Calculated properties

PBEsol+DMFT gives Y3CoAl3Si2 (P-62m, No. 189) (sheared by +4.5% between the [0001] and [1-100] axes) a highest long-lived on-site d-electron moment in the paramagnetic (PM) phase of 0.099 μ_B, a highest instantaneous on-site magnetic moment of the d electrons of 1.409 μ_B and a quasi-particle mass in units of the bare band mass of 1.098.
HSE06 predicts that Cu2GeSSe2 (Cmc21, No. 36) (sheared by +3.38% between the [100] and [010] axes) has a calculated bandgap energy of 1.13 eV.